Simulation summary

Q: What does rev-vdW-DF2 give for orthorhombic PtNO2F6 [Cmmm] (-0.8% axial strain in the [010] direction)?
A: The volume is 12.9 Å³ per atom.

Q: What does r²SCAN give for orthorhombic CdHg4Se3STe [C222_1] (biaxially strained by -2% in the (010) plane)?
A: The volume is 29.5 Å³ per atom.

Q: What does r²SCAN give for hexagonal Pd2Al3 [P6_3/mmc] (under 6 GPa)?
A: The volume is 16.2 Å³ per atom.

Task: estimate the r²SCAN result for Ca2Si3O8 [C2/m].
Answer: volume 10.4 Å³ per atom

Task: estimate the SevenNet-0 (machine-learned potential) result for orthorhombic InYO2 [Pmmm].
Answer: volume 14.7 Å³ per atom

Q: What does CHGNet 0.3.0 (machine-learned potential) give for Mn2Ru5RhGa4 [Cm] (+1% biaxial strain in the (010) plane) (remark: not the ground state)?
A: The volume is 13.8 Å³ per atom.

Q: What does r²SCAN give for tetragonal LiBaOH [P4/nmm]?
A: The volume is 14.5 Å³ per atom.

Q: What does r²SCAN give for tetragonal AgAsF4 [P4/mmm]?
A: The volume is 13.0 Å³ per atom.

Q: What does r2SCAN+D3(BJ) give for trigonal WMo2S2Te4 [P3m1] (+1% axial strain in the [11-20] direction)?
A: The volume is 23.4 Å³ per atom.

Q: What does MACE-MPA-0 (machine-learned potential) give for tetragonal Nb7Sn [I4/mmm]?
A: The volume is 18.5 Å³ per atom.

Q: What does PET-OMat-S (machine-learned potential) give for tetragonal TaMnNiRh [I-4m2]?
A: The volume is 13.9 Å³ per atom.

Q: What does vdW-DF-cx give for rhombohedral Li2TeBr6 [R-3]?
A: The volume is 26.5 Å³ per atom.